vanadia [Cmmm] by PBE → lowest zone-centre optic mode frequency (negative when imaginary) -562.2 cm^-1
akimotoite (magnesium metasilicate), ε_biax = +3% in the (0001) plane by PBEsol → lowest zone-centre optic mode frequency (negative when imaginary) 268.4 cm^-1
Au5HBr4 [I4/mmm] by rVV10 → lowest zone-centre optic mode frequency (negative when imaginary) -537.9 cm^-1
Zr2SnPb3O9 [Cmmm] by MACE-MPA-0 (machine-learned potential) → lowest zone-centre optic mode frequency (negative when imaginary) -129.9 cm^-1
GaSBr, two-dimensional structure, +0.5% equibiaxial in-plane strain by PBEsol (remark: doubtful) → lowest zone-centre optic mode frequency (negative when imaginary) 27.30 cm^-1
HgKRbO2 [I4mm] by PBE → lowest zone-centre optic mode frequency (negative when imaginary) 62.80 cm^-1, mean high-frequency relative permittivity 3.025, n_∞ (orientational average) 1.739, extraordinary minus ordinary refractive index 0.231
In2BaP2 [P63/mmc] by PET-MAD-S 1.6 (machine-learned potential) → lowest zone-centre optic mode frequency (negative when imaginary) 32.13 cm^-1
germanium(IV) nitride [Fd-3m], fixed Si3N4 cell by PBE → lowest zone-centre optic mode frequency (negative when imaginary) 162.1 cm^-1, mean high-frequency relative permittivity 5.731, n_∞ (orientational average) 2.394, extraordinary minus ordinary refractive index 0.000; vs observed: Ge3N4 (phase not stated): refractive index = 2.06 (film)
CuAu-type copper indium disulfide, under uniaxial strain of -2% in the [100] direction by PET-OMAD-S (machine-learned potential) → lowest zone-centre optic mode frequency (negative when imaginary) 59.13 cm^-1
Sc3Ga2AlN6 [P3m1] by PET-MAD-S 1.6 (machine-learned potential) → lowest zone-centre optic mode frequency (negative when imaginary) 65.19 cm^-1
Co6PtFe [P4/mmm] by SevenNet-l3i5 (machine-learned potential) → lowest zone-centre optic mode frequency (negative when imaginary) 68.82 cm^-1
B3Al2P3As2 [Imm2] by PET-MAD-S 1.6 (machine-learned potential) → lowest zone-centre optic mode frequency (negative when imaginary) 92.79 cm^-1